Simulation summary

Formula	Space group	Functional	Valence spin splitting [meV]	Conduction spin splitting [meV]
RbNa2LaBr6	R3, no. 146	r²SCAN + spin-orbit coupling	0.00	3